{"formula": "GdScO3", "sg": "P21/m", "case": "(010) surface, 7.7 Å film", "xc": "HSE06", "computed band gap [eV]": 4.52}
{"formula": "LiInSi₂O₆ pyroxene", "case": "(001) slab, film 10.1 angstroms in thickness", "xc": "HSE12", "computed band gap [eV]": 3.90}
{"formula": "Ti₆Bi₂N", "sg": "P3̄m1", "xc": "HSE06", "computed band gap [eV]": 0.00}
{"formula": "Hf3Si", "sg": "I4/mmm", "case": "(100) surface, 4.1 Å film", "xc": "LDA", "computed band gap [eV]": 0.00}
{"formula": "Y₄Zn₃Al", "sg": "R3̄m", "case": "(101̄0) slab, film 7.2 angstroms in thickness", "xc": "HSEsol", "computed band gap [eV]": 0.00}
{"formula": "Sc₂FeSiGe", "sg": "C2/m", "xc": "HSE06", "computed band gap [eV]": 0.00}
{"formula": "SiTe", "sg": "Cmc2₁", "case": "nanosheet, 1-layer", "xc": "r²SCAN+D3(BJ)", "computed band gap [eV]": 0.77, "experiment": "bulk SiTe (amorphous): optical gap 1.24 eV (mobility edge to mobility edge transition, pump-probe reflectivity)"}
{"formula": "RuIr₂Co", "sg": "I4/mmm", "case": "(100) slab, film 5.6 angstroms in thickness", "xc": "HSE06", "computed band gap [eV]": 0.00}
{"formula": "scheelite-type BaMoO₄", "case": "(001) slab, film 9.5 angstroms in thickness", "xc": "HSE06", "computed band gap [eV]": 5.63, "experiment": "bulk BaMoO4 (scheelite, I41/a): optical gap 4.47 eV (powder, ball-milled 30 min at 850 rpm, crystallite size 27 nm, UV-Vis absorption)"}
{"formula": "Cd3HgS3Se", "sg": "Cm", "case": "(010) surface, 4.2 Å film", "xc": "HSEsol", "computed band gap [eV]": 2.93}
{"formula": "BaZn₂SiGeO₇", "sg": "P2₁/m", "xc": "PBEsol", "computed band gap [eV]": 3.01}
{"formula": "Bi₂AsTe", "sg": "R3̄m", "case": "(101̄0) slab, film 7.8 angstroms in thickness", "xc": "LDA", "computed band gap [eV]": 0.00}